{"compound": "CrAl", "space_group": "No. 227", "system": "-1.5% (110) biaxial strain", "method": "GW (G0W0@HSE06)", "theoretical VBM–CBM gap [eV]": 1.1}
{"compound": "TaW4Mo5", "space_group": "No. 123", "method": "BLYP", "theoretical VBM–CBM gap [eV]": 0.0}
{"compound": "CdAlSbTe", "space_group": "R3m", "method": "HSE12", "theoretical VBM–CBM gap [eV]": 2.0}
{"compound": "Zr2CoGe", "space_group": "No. 11", "system": "+0.5% (010) biaxial strain", "method": "r2SCAN", "theoretical VBM–CBM gap [eV]": 0.0}
{"compound": "Zr3AlO", "space_group": "No. 63", "system": "+0.5% (001) biaxial strain", "method": "HSE06", "theoretical VBM–CBM gap [eV]": 0.0}
{"compound": "Ba2PtNiSb2", "space_group": "No. 187", "method": "HSE06", "theoretical VBM–CBM gap [eV]": 0.0}
{"compound": "Ni5InAs", "space_group": "No. 123", "method": "HSE06", "theoretical VBM–CBM gap [eV]": 0.0}
{"compound": "rutile WO2", "space_group": "P42/mnm", "system": "at 1.5 GPa", "method": "optB88-vdW", "theoretical VBM–CBM gap [eV]": 0.0}
{"compound": "ScTiO3", "space_group": "Pmn21", "method": "LDA", "theoretical VBM–CBM gap [eV]": 0.2}
{"compound": "Y2SeO6", "space_group": "No. 121", "method": "HSE06", "theoretical VBM–CBM gap [eV]": 5.5}
{"compound": "K2ZrTiO6", "space_group": "Cm", "system": "+0.8% uniaxial strain along [100]", "method": "HSE06", "theoretical VBM–CBM gap [eV]": 3.8}
{"compound": "Chevrel-phase UMo6S8", "method": "PBEsol+D3(BJ)-ATM", "theoretical VBM–CBM gap [eV]": 0.0}